K2Zr6O13 [C2/m] | r²SCAN | effective electron mass at 12° to the a* axis 1.6 m_0 | electron effective mass along the b axis 3.0 m_0 | electron effective mass at 12° from the c axis 5.4 m_0
K2Na3AuO4 [C2/m] | r²SCAN | effective mass of electrons at an angle of 10° to [101] 0.48 m_0 | electron effective mass along the b axis 0.49 m_0 | effective mass of electrons at an angle of 9° to [10−1] 0.87 m_0